The reaction Zr* + 4 F* + Hacac(g) → Zr vacancy + ZrF3(acac)(g) + HF(g) at a top Zr atom (originally bonded to 6 F) on (100) surface of β-ZrF4 (1.54 nm² supercell) was studied in r2SCAN+rVV10 (remark: this method missed its lab check on which materials etch), where its overall reaction energy per atom removed equals 3.22 eV.
The etch reaction ZnCl2(s) + 2 CH3OH(g) → Zn(OCH3)2(g) + 2 HCl(g) of bulk crystalline ZnCl2 [Pna21] was studied in ωB97M-V//r2SCAN+rVV10 (remark: only r2SCAN+rVV10 has a lab check's verdict), where its overall reaction energy per atom removed equals 3.74 eV.
The reaction Hf* + 4 Cl* + 4 C2H6(g) → Hf vacancy + Hf(C2H5)4(g) + 4 HCl(g) at a top Hf atom (originally bonded to 4 O and 3 Cl) on chlorinated monoclinic HfO2(-111), with 9.2 Cl per nm² (1.31 nm² cell) was studied in HSE06-D3(BJ)//r2SCAN+rVV10 (remark: r2SCAN+rVV10 missed its lab check on which materials etch; includes the strain of a crowded layer; may include a rearrangement of the surface), where its overall reaction energy per atom removed equals 11.06 eV.
The reaction Hf* + 4 F* + 3 CH4(g) → Hf vacancy + HfF(CH3)3(g) + 3 HF(g) at a top Hf atom (originally bonded to 6 F) on HfF4(100) (1.52 nm² cell) was studied in rev-vdW-DF2//r2SCAN+rVV10 (remark: r2SCAN+rVV10 missed its lab check on which materials etch), where its overall reaction energy per atom removed equals 9.74 eV.
Within r2SCAN+rVV10, the etch reaction HfO2(s) + 4 Htfac(g) → Hf(tfac)4(g) + 2 H2O(g) (tfac = trifluoroacetylacetonate) of bulk crystalline HfO2 [P21/c] is found to have an overall reaction energy per atom removed of -0.33 eV.
Within r2SCAN+rVV10, the reaction Mg* + 2 F* + HBr(g) → Mg vacancy + MgFBr(g) + HF(g) at a top Mg atom (originally bonded to 5 F) on MgF2(110) (1.58 nm² cell) (remark: this method missed its lab check on which materials etch) is found to have an overall reaction energy per atom removed of 5.90 eV.
Within RPBE//r2SCAN+rVV10, the etch reaction MgCl2(s) + HCOOH(g) → MgCl(HCOO)(g) + HCl(g) of bulk crystalline MgCl2 [R-3m] (remark: only r2SCAN+rVV10 has a lab check's verdict) is found to have an overall reaction energy per atom removed of 1.39 eV.
The reaction Hf* + 4 F* + 2 PMe3(g) → Hf vacancy + HfF4(PMe3)2(g) at a top Hf atom (originally bonded to 6 F) on amorphous HfF4 (1.39 nm² cell) was studied in rev-vdW-DF2//r2SCAN+rVV10 (remark: not checked against measurements; one site of one small amorphous model), where its overall reaction energy per atom removed equals 0.72 eV.
The etch reaction GaF3(s) + 2 H(Me2amd)(g) → GaF(Me2amd)2(g) + 2 HF(g) (Me2amd = N,N'-dimethylacetamidinate) of bulk crystalline GaF3 [R-3c] was studied in rev-vdW-DF2//r2SCAN+rVV10 (remark: only r2SCAN+rVV10 has a lab check's verdict), where its overall reaction energy per atom removed equals 1.81 eV.
The reaction Al* + 3 F* + 2 CO(g) → Al vacancy + AlF3(CO)2(g) at a top Al atom (originally bonded to 3 O and 3 F) on fluorinated α-Al2O3(0001) with 15.3 F/nm² (1.37 nm² supercell) was studied in rev-vdW-DF2//r2SCAN+rVV10 (remark: not checked against measurements), where its overall reaction energy per atom removed equals 3.02 eV.
Within r2SCAN+rVV10, the reaction Al* + 3 F* + Zn(C2H5)2(g) → AlF2(C2H5)(g) + ZnF(C2H5)(g) at the added Al atom (originally bonded to 5 F) on α-AlF3(01-12) with one added AlF3 unit (1.92 nm² cell) (remark: this method missed its lab check on which materials etch) is found to have an overall reaction energy per atom removed of 4.06 eV.
The etch reaction LaF3(s) + 2 NH3(g) → LaF3(NH3)2(g) of bulk crystalline LaF3 [P-3c1] was studied in r2SCAN+rVV10, where its overall reaction energy per atom removed equals 2.80 eV.
The reaction Y* + 3 F* + 2 Sn(acac)2(g) → Y vacancy + YF(acac)2(g) + 2 SnF(acac)(g) at a top Y atom (originally bonded to 3 O and 3 F) on fluorinated bixbyite Y2O3(111), with 3.1 F per nm² (1.94 nm² cell) was studied in ωB97M-V//r2SCAN+rVV10 (remark: r2SCAN+rVV10 missed its lab check on which materials etch), where its overall reaction energy per atom removed equals 7.36 eV.
Within RPBE//r2SCAN+rVV10, the reaction La* + 3 Cl* + 3 H2(g) → La vacancy + LaH3(g) + 3 HCl(g) at a top La atom (originally bonded to 8 Cl) on LaCl3 surface with (10-10) orientation (1.96 nm² supercell) (remark: r2SCAN+rVV10 missed its lab check on which materials etch) is found to have an overall reaction energy per atom removed of 9.25 eV.
Within rev-vdW-DF2//r2SCAN+rVV10, the reaction Ni* + 2 Cl* + NH3(g) → Ni vacancy + NiCl(NH2)(g) + HCl(g) at a top Ni atom (originally bonded to 5 Cl) on NiCl2 surface with (10-14) orientation (1.44 nm² supercell) (remark: r2SCAN+rVV10 missed its lab check on which materials etch; its electronic state is in doubt) is found to have an overall reaction energy per atom removed of 3.64 eV.
The reaction Hf* + 4 F* + 4 SiCl4(g) → Hf vacancy + HfCl4(g) + 4 SiFCl3(g) at a top Hf atom (originally bonded to 6 F) on HfOF2 (amorphous) (1.39 nm² supercell) was studied in r2SCAN+rVV10 (remark: this method missed its lab check on which materials etch; one site of one small amorphous model), where its overall reaction energy per atom removed equals 1.54 eV.